Computed values

Within GGA-PBEsol, CdZnSe2 (space group Pmc21) (remark: without LO-TO splitting) is found to have a highest optical phonon frequency at Γ of 217 1/cm. Within RPA@r2SCAN, WMoC2 (space group Pmm2) is found to have a ΔH_f of -0.19 eV atom⁻¹. Within DFT-LDA, NaLiZnO2 (space group P3m1) is found to have a ΔH_f of -1.88 eV atom⁻¹. BaAuIn (space group P-6m2) was studied in DFT-LDA, where its ΔH_f equals -0.63 eV atom⁻¹.